Calculated properties

ωB97M-V//r2SCAN+rVV10 with a CCSD(T) cluster correction predicts that the etch step (*N)2(*NH)Si(NH2) + HF(g) + NH3(g) → (*N)(*NH)SiF(NH2) + *NH + NH3(g) (HF breaking the Si-N back bond (to *N), with NH3 as the proton's relay) on (0001) surface of β-Si₃N₄ with 6.0 NH₂ nm⁻² and 6.0 NH nm⁻² (surface unit cell of 1.50 nm²) (remark: not checked against measurements) has an overall reaction energy, separated reactants to separated products of 0.69 eV and an energy of the adsorbed product state with respect to the separated reactants of 0.39 eV.
HSE06 predicts that interstitial Mn in rutile GeO2 [P42/mnm] (remark: a lower state may be missing; less sure for a partly filled d or f shell; the host's gap may be too narrow; this method missed its lab check) has a (4+/3+) transition level above the valence band of 0.47 eV, a (4+/3+) transition level below the conduction band of 3.31 eV, a (3+/2+) triple donor level above the valence band of 2.29 eV, a (3+/2+) triple donor level below the conduction band of 1.49 eV, a (2+/+) double donor level above the valence band of 3.02 eV and a (2+/+) double donor level below the conduction band of 0.76 eV.
r2SCAN gives the Ag-vacancy pair (Ag_Zn–V_Zn) in zincite (zinc oxide) (global-minimum configuration found for each charge state) (remark: not checked against measurements) a relaxation volume in charge state -1 with the Fermi level at the valence band maximum of 0.5 Å³, a relaxation volume in charge state -1 with the Fermi level at the conduction band minimum of -1.2 Å³, a change in formation energy per unit tensile biaxial strain in the (001) plane for charge state -1 with the Fermi level at the valence band maximum of -9 meV/%, a rate of change of the formation energy with uniaxial-stress tensile strain along [100], q = -1, Fermi energy at the valence band edge, lowest value over orientations of -30 meV/% and a max ∂E_form/∂ε for [100] uniaxial stress, tension positive, maximum taken over orientations, charge state q = -1, εF = VBM of 11 meV/%.
r2SCAN predicts that Re at the Σ5 symmetric tilt grain boundary with [001] tilt axis and (210) GB plane in bcc W (1 solute atom per 0.90 nm²) (remark: not checked against measurements) has a free-surface segregation energy, ΔE_seg^FS, relative to substitutional solute in bulk W, with the solute where cleavage leaves it (negative = segregation favored) of -0.40 eV.
HSE06 ΔSCF predicts that an O atom (bonded to 2 Si at 1.65 to 1.68 Å and 1 La at 2.48 Å; bonded to the added La; 0.6 Å into the amorphous SiO2 from the interface) at an O vacancy with 2 La in place of Hf and Zr beside it (charge 0; 0.8 Å into the orthorhombic Hf0.5Zr0.5O2 from the interface) in a stack of orthorhombic Hf₀.₅Zr₀.₅O₂(100)/amorphous SiO₂ stack (remark: atoms' shifts narrowly missed their lab check; one small model of the interface; the alloy is an ordered stand-in; includes a wider rearrangement of the stack; atoms move off their sites) has a ΔBE (O 1s, same atom, with defect minus without) of -0.04 eV.
rev-vdW-DF2 predicts that an ordered monolayer of the alcohol C12H26O (R-OH → RO* + ½ H2, R = dodecyl) on bare Co(0001) (5.44 molecules per nm², 2 per cell) (remark: not checked against measurements) has an energy change per molecule on reaction of the gas with the uncoated surface (negative if energy is released) of -1.59 eV, an area-normalized reaction energy with respect to the uncoated substrate and the vapor (negative values favorable) of -8.7 eV/nm² and a bare-surface work function Φ0 of 5.23 eV.
r2SCAN+rVV10 gives the band of the Si-H stretch of SiH2 bonded to two Ge (4 modes per cell) at the reacting site before the step H* + H* → H2(g) (with both atoms from the first of two neighbouring top atoms that aren't dimerised (SiH-H and SiH-H); each site atom also has an outer H) on H-covered Ge(001)-2×1, with its top layer of Si (2.6 nm² supercell) (remark: not checked against measurements) a per-cell infrared absorption intensity for light polarized normal to the surface of 33 km/mol.
HSE06-D3(BJ)//r2SCAN+rVV10 with a ωB97M-V cluster correction gives the reaction O-H* + SiMe4 → O-SiMe3* + CH4 (first ligand exchange) on (101) surface of α-cristobalite SiO₂ with 4.9 Q³ silanols per nm² (1.63 nm² surface cell) (remark: r2SCAN+rVV10 missed its lab check on barriers) an intrinsic activation energy (adsorbed state to transition state) of 1.91 eV, an energy of the activated complex with the isolated reactants taken as zero of 1.44 eV, a reverse activation energy relative to the adsorbed products of 3.29 eV and a maximum rise in energy from any state to a later one on the full reaction and desorption profile of 1.91 eV.